{"formula": "Li2O", "sg": "Fm-3m", "case": "+2% biaxial strain in the (111) plane", "xc": "r²SCAN", "energy difference ΔE with respect to the unstrained lattice [meV atom⁻¹]": 1.794, "mean in-plane stress (negative in compression) [GPa]": 3.193}
{"formula": "Ga4TeSe2S", "sg": "P3m1", "xc": "SevenNet-0+D3(BJ) (machine-learned potential)", "remark": "without LO-TO splitting", "highest optical phonon frequency at Γ [cm^-1]": 288}